DFT results

| formula | space group | theory | density of states within about 0.4 eV of the Fermi level [states/eV per atom] | highest zone-centre vibration of the computed cell [cm⁻¹] |
|---|---|---|---|---|
| ordered LaPtSb0.25As0.75 | #44 | r2SCAN | 0.341 | 223.5 |